Computed values

## BaCoN₃(001) surface in C2/m, N-terminated, with N beneath, from the bulk band edges
HSE06 hybrid DFT results
valence band maximum below the vacuum level: 4.51 eV

## tetragonal FLaO(101) surface in P4/nmm, OF-terminated, with La beneath, from the bulk band edges
HSE06 hybrid DFT results
valence band maximum below the vacuum level: 6.63 eV

## BiO₂(100) surface in C2/c, terminated by a half-occupied layer of Bi, with O beneath, from the bulk band edges
r2SCAN meta-GGA results
valence band maximum below the vacuum level: 5.73 eV

## Al₃B₄HoO₁₂(101̄1) surface in R32, O-terminated, with O and Al beneath, from the bulk band edges
HSE06 hybrid DFT results
remark: 4f levels left out
valence band maximum below the vacuum level: 8.95 eV

## boron subarsenide (AsB₆), (101̄1)-oriented surface, As-terminated, with B beneath, from the bulk band edges
r2SCAN meta-GGA results
valence band maximum below the vacuum level: 6.75 eV

## BaY2ZnO5 in Pnma, (011) surface, ending in Zn over O, from the bulk band edges
r2SCAN meta-GGA results
valence band maximum below the vacuum level: 4.58 eV

## Cu₂GeHgS₃Te(110) surface in Cm, terminated by a half-occupied layer of Hg, with S beneath, from the bulk band edges
r2SCAN meta-GGA results
valence band maximum below the vacuum level: 5.11 eV

## clathrate-I Si(110) surface, terminated by a half-occupied layer of Si, with Si and 2 Si beneath, from the bulk band edges
HSE06 hybrid DFT results
valence band maximum below the vacuum level: 5.86 eV
measured: Si (Fd-3m): ionisation energy = 5.3 eV (single crystal, (110) face, clean reconstructed surface)